Simulation summary

At the r2SCAN+rVV10 level, monolayer SnSe (SnS type) (uniform polarization reversal at fixed lattice, s is the path length over all atoms) (remark: not checked against measurements) shows an E(s = 0.1 Å) − E_initial of 9.6 meV per 4-atom cell, an E(s = 0.19 Å) − E_initial of 31.1 meV per 4-atom cell, an E(s = 0.31 Å) − E_initial of 58.6 meV per 4-atom cell, an E(s = 0.41 Å) − E_initial of 66.6 meV per 4-atom cell and an E(s = 0.57 Å) − E_initial of 62.7 meV per 4-atom cell.